First-principles data

## vacuum-separated Hf0.5Zr0.5O2 (100) slab containing 6 cation planes and constructed from the non-centrosymmetric orthorhombic structure (space group Pca2_1), polar axis ∥ c, Hf–Zr alternating planes, 1×2 cell, bare, 2 Ga on Hf and 1 V_O per 51 Å² cell, dopants at the outermost cation layer of the lower-vacuum-level face (as found before doping)
r2SCAN on r2SCAN+rVV10 geometries results
remark: not checked against measurements; the doped film is only metastable
ΔE_sol per Ga, β-Ga2O3 → m-HfO2: -0.221 eV per Ga
doping-induced change in the vacuum-level step (face with the higher undoped vacuum level minus face with the lower): -0.25 eV